Calculated properties

At the DFT (r2SCAN) level, an In atom (bonded to 5 O; 3.63 Å from the defect) at interstitial H (charge -1; as H on metal; nearest metals Ga at 1.6 Å, Zn at 2.4 Å, Zn at 2.4 Å, Zn at 2.8 Å and In at 3.0 Å) in low-density a-InGaZnO4 model with ρ = 5.24 g·cm⁻³ (remark: such values missed their lab check, which had only other elements; a learned potential made the glass; usually not the lowest form at this charge) shows a quadrupole coupling C_Q of ¹¹⁵In of 263 MHz and a field-gradient asymmetry η of 0.23.